Calculated properties

HSE run on RhPt8 (I4/mmm), substitutional Pd on the Pt site (PdPt) (next to 11 Pt and 1 Rh), 1-in-24 replacement finished: density of states within about 0.4 eV of the Fermi level = 1.238 states/eV per atom
HSE run on Ba2AuZn3 (Fmmm) finished: density of states within about 0.4 eV of the Fermi level = 0.587 states/eV per atom
r²SCAN run on Ca4MgAg3 (P4/mmm), neutral Mg-on-Ca antisite, 32-atom cell finished: density of states within about 0.4 eV of the Fermi level = 0.666 states/eV per atom
r²SCAN run on WSi4C5 (R3m), substitutional Sn on the Si site (SnSi) (site 4 of 4), 1-in-16 replacement (remark: doubtful: the cells may differ in a second way, such as a distortion that only some of them made, so their differences needn't come from the stated change) finished: density of states within about 0.4 eV of the Fermi level = 0.217 states/eV per atom
GGA-PBEsol run on HfNiAl5 (P4/mmm), neutral vacant Ni site (VNi), supercell size: 28 atoms finished: density of states within about 0.4 eV of the Fermi level = 0.384 states/eV per atom
HSE run on C15 NbCr2 (Fd-3m), Sb substituting for Nb, 1 in 8 finished: density of states within about 0.4 eV of the Fermi level = 0.587 states/eV per atom
mBEEF run on Mg9InSn2 (P4/mmm), neutral H interstitial (H(i)), supercell size: 24 atoms (remark: doubtful) finished: density of states within about 0.4 eV of the Fermi level = 0.343 states/eV per atom
r²SCAN run on Pt2Pd4B (Fddd) finished: density of states within about 0.4 eV of the Fermi level = 0.913 states/eV per atom
r2SCAN+SOC run on CdI2-type PdTe2, substitutional Ir on the Pd site (IrPd), 1-in-9 replacement finished: density of states within about 0.4 eV of the Fermi level = 0.430 states/eV per atom
r²SCAN run on HfZrPtAu (P4mm) finished: density of states within about 0.4 eV of the Fermi level = 0.664 states/eV per atom, shear modulus (Hill average) = 63.24 GPa, Young's modulus (Hill average) = 166.5 GPa, elastic constant C11 = 205.0 GPa, elastic constant C12 = 122.4 GPa, elastic constant C13 = 121.9 GPa
SOGGA run on Zr4CoNi3 (Pmm2), substitutional W on the Zr site (WZr) (next to 4 Co and 3 Ni), 1-in-16 replacement finished: density of states within about 0.4 eV of the Fermi level = 0.785 states/eV per atom
r²SCAN run on WRu5Si4 (P4/mmm), substitutional Pd on the Ru site (PdRu) (8-fold site), 20% Pd doping (remark: doubtful) finished: density of states within about 0.4 eV of the Fermi level = 0.340 states/eV per atom
r2SCAN+SOC run on SrAgAl6 (P4/mmm) finished: density of states within about 0.4 eV of the Fermi level = 0.256 states/eV per atom
LDA run on Sb3Te2Se2 (C2/m), substitutional S on the Te site (STe), 12.5% S doping finished: density of states within about 0.4 eV of the Fermi level = 0.369 states/eV per atom
vdW-DF-cx run on HfZrCS (P-6m2), substitutional Ge on the C site (GeC), 1-in-8 replacement finished: density of states within about 0.4 eV of the Fermi level = 0.237 states/eV per atom
r²SCAN run on Ta2MoCo9 (P4/mmm), substitutional Cu on the Co site (CuCo) (site 3 of 4), 1-in-36 replacement finished: density of states within about 0.4 eV of the Fermi level = 0.772 states/eV per atom
vdW-DF2 run on InCr3VTe8 (R3m), neutral antisite Cr on the Te sublattice (Cr(Te)) (next to 2 Cr and 1 V), supercell size: 26 atoms finished: density of states within about 0.4 eV of the Fermi level = 0.391 states/eV per atom, spin polarisation near the Fermi level = 73.17 %, net spin moment of the cell = 27.64 μB, largest spin moment on one atom = 3.845 μB
GGA-PBEsol run on Sr2CaZn3Sn4 (C222), substitutional La on the Sr site (LaSr), 1-in-6 replacement finished: density of states within about 0.4 eV of the Fermi level = 0.291 states/eV per atom
GGA-PBEsol run on TaSi2C3 (Cm), neutral Si vacancy (site 2 of 4), 36-atom cell finished: density of states within about 0.4 eV of the Fermi level = 0.179 states/eV per atom
r²SCAN run on Mg3Pt12Ge (P4/mmm), neutral vacant Pt site (VPt) (site 3 of 5), supercell size: 32 atoms finished: density of states within about 0.4 eV of the Fermi level = 0.641 states/eV per atom
LDA+SOC run on U2Co2In (P4/mbm) finished: density of states within about 0.4 eV of the Fermi level = 1.933 states/eV per atom
SG4 run on Nb3TiC2Ge2 (P3m1) finished: density of states within about 0.4 eV of the Fermi level = 0.469 states/eV per atom
HSE run on La6Ir2PtNi (R3) finished: density of states within about 0.4 eV of the Fermi level = 0.613 states/eV per atom
optB88-vdW run on BaSrAg2AsSb (Imm2) finished: density of states within about 0.4 eV of the Fermi level = 0.081 states/eV per atom